Simulation summary

When Co2 Na3 O6 Pd1 (space group #5) is calculated with HSE06 hybrid DFT, the calculated smallest valence-to-conduction band separation at the same k-point is 2.52 eV.

We ran r²SCAN+rVV10 on Fm-3m Ni(100) on R3c LiNbO3(11-20) and found that its interface dipole (ID) is -0.33 eV.

We ran r²SCAN + spin-orbit coupling on Mn8 N1 (space group #139) and found that its magnetic anisotropy constant K is -0.11 MJ/m³ and its magnetocrystalline anisotropy (MCA) is -0.011 meV per magnetic atom.

When VNi3Ga2 (space group P4/mmm) is calculated with r2SCAN meta-GGA, the Curie–Weiss temperature is 166 K.

When C on O's site in BaAgP3O9 (space group P212121) (site 4a at 0.08 0.4 0.77, in the growth that favours it most) is calculated with r²SCAN with HSE06 band edges, the formation energy at the VBM for charge state -1 is 6.99 eV.

We ran r2SCAN meta-GGA on Bi1 F6 Mg1 (space group #148) and found that its electron occupation of the 6s subshell per bismuth atom is 1.5, its band center ε_6s − E_VBM of occupied Bi states is -7.84 eV, its electron occupation of the 6p subshell per bismuth atom is 0.9, its band center ε_6p − E_VBM of occupied Bi states is -4.93 eV, its electron occupation of the 2p subshell per fluorine atom is 5.7 and its band center ε_2p − E_VBM of occupied F states is -3.25 eV.

When Co1 Ga2 Ir1 (space group #123) is calculated with r²SCAN + spin-orbit coupling, the magnetic anisotropy constant K is 4.37 MJ/m³ and the magnetocrystalline anisotropy (MCA) is 1.4 meV per magnetic atom.

When holes in Bi4SiSe7 (space group P-3m1) is calculated with r²SCAN + spin-orbit coupling (remark: The undoped crystal's own electrons and holes change the coefficient by 10 μV/K or more up to 10¹⁹ per cm³ at 300 K, up to 10²⁰ at 600 K and up to 10²¹ at 900 K, and the second set's often at heavier doping and lower temperature too. Those values, of which some even have their sign reversed, hang on the gap, and on giving electrons and holes the same relaxation time. r2SCAN usually makes a gap too narrow. HSE06 gives these bands a gap of 0.22 eV), the maximum PF/τ at 300 K is 18 ×10¹⁰ W/(m K² s), the maximum PF/τ at 600 K is 24 ×10¹⁰ W/(m K² s) and the maximum PF/τ at 900 K is 18 ×10¹⁰ W/(m K² s).

We ran HSE06 + spin-orbit coupling on holes in Bi1 Lu1 O4 (space group #13) and found that its thermopower S with 1e+18 carriers/cm³ at 600 K is 795 μV K⁻¹, its thermopower S with 1e+19 carriers/cm³ at 600 K is 597 μV K⁻¹, its thermopower S with 1e+20 carriers/cm³ at 600 K is 400 μV K⁻¹ and its thermopower S with 1e+21 carriers/cm³ at 600 K is 216 μV K⁻¹.

We ran r²SCAN + spin-orbit coupling on MnFeAl2 (space group P4/mmm) and found that its local orbital moment on Mn for spin quantisation along the c axis is 0.020 Bohr magnetons, its local orbital moment on Fe for spin quantisation along the c axis is 0.047 Bohr magnetons, its μ_orb of Mn (spins ∥ a) is 0.015 Bohr magnetons and its μ_orb of Fe (spins ∥ a) is 0.047 Bohr magnetons.

We ran r2SCAN meta-GGA on F1 O10 Rb2 Sc1 Si4 (space group #87) (300 K) and found that its percentage contribution of four-phonon processes to the scattering of heat-carrying phonons is 11 and its percentage contribution of tunneling to thermal conductivity is 32.

When Ge2 Pt3 (space group #62) is calculated with r2SCAN meta-GGA, the energy of the lowest plasmon mode is 18.73 eV and the plasmonic FOM (−Re ε/Im ε) at 633 nm is 0.06.

When Al2 Mg1 O4 (space group #156) is calculated with r2SCAN meta-GGA, the powder SHG coefficient is 0.11 pm/V, the maximum SHG coefficient d for parallel pump and harmonic polarizations is 0.15 pm/V and the nonlinear optical Miller delta δ_M is 0.015 pm/V.

We ran r²SCAN + spin-orbit coupling on Mn1 Ti2 (space group #139) and found that its local orbital moment on Ti for spin quantisation along the c axis is -0.010 Bohr magnetons, its local orbital moment on Mn for spin quantisation along the c axis is 0.008 Bohr magnetons, its μ_orb of Ti (spins ∥ a) is -0.012 Bohr magnetons and its μ_orb of Mn (spins ∥ a) is 0.010 Bohr magnetons.

We ran r²SCAN + spin-orbit coupling on Cr1 O6 Os1 Sr2 (space group #148) and found that its magnetic anisotropy constant K is 1.79 MJ/m³ and its magnetocrystalline anisotropy (MCA) is 0.66 meV per magnetic atom.

When Au6 Mn1 Zr1 (space group #12) is calculated with r²SCAN + spin-orbit coupling, the magnetic anisotropy constant K is 0.16 MJ/m³ and the magnetocrystalline anisotropy (MCA) is 0.14 meV per magnetic atom.

We ran HSE06 + spin-orbit coupling on holes in AgZnF3 (space group Pm-3m) and found that its thermopower S with 1e+18 carriers/cm³ at 600 K is 910 μV K⁻¹, its thermopower S with 1e+19 carriers/cm³ at 600 K is 712 μV K⁻¹, its thermopower S with 1e+20 carriers/cm³ at 600 K is 513 μV K⁻¹ and its thermopower S with 1e+21 carriers/cm³ at 600 K is 316 μV K⁻¹.

When a Ni2Si (100) [Pnma]/SiO2 (110) [I-42d] junction is calculated with r²SCAN+rVV10 (remark: this method failed a lab check: work of separation), the interfacial work of separation is 0.67 J m⁻².

When amorphous cobalt-zirconium (86 at.% Co and 14 at.% Zr) is calculated with r2SCAN meta-GGA (remark: a learned potential made the glass; the density missed its lab check), the mean coordination by solid-angle shells is 12.495 and the mean bond length by solid-angle shells is 2.604 Å.

We ran r²SCAN+rVV10 on 197Au Mössbauer spectroscopy of Au1 P1 Rb1 S2 Se1 (space group #12) and found that its quadrupolar splitting for Au is -5.51 mm/s, its V_zz at the Au nucleus is -51.8 ×10²¹ V/m² and its gold electric field gradient (EFG) asymmetry parameter is 0.12.

When Au1 Ba1 Ge2 In1 (space group #107) is calculated with r2SCAN meta-GGA, the germanium electric field gradient (EFG) asymmetry parameter is 0.10.

When Cr2 Ni1 Rh5 (space group #139) is calculated with r²SCAN + spin-orbit coupling, the magnetic anisotropy constant K is 0.77 MJ/m³, the magnetocrystalline anisotropy (MCA) is 0.17 meV per magnetic atom, the anisotropy field is 7.3 T, the hardness parameter κ is 3.70 and the theoretical limit of the magnetic energy product (BH)_max is 14 kJ/m³.

We ran HSE06 + spin-orbit coupling on holes in Ba1 O13 Ti6 (space group #2) and found that its maximum PF/τ at 600 K is 10 ×10¹⁰ W/(m K² s) and its maximum PF/τ at 900 K is 12 ×10¹⁰ W/(m K² s).

We ran r2SCAN meta-GGA on Hg1 Pt2 Se3 (space group #164) and found that its V_zz at the Hg nucleus is -10.5 ×10²¹ V/m², its mercury electric field gradient (EFG) asymmetry parameter is 0.00, its Hg quadrupolar coupling constant C_Q (absolute value) is 98.7 MHz and its frequency of the uppermost Hg NQR line is 49.3 MHz.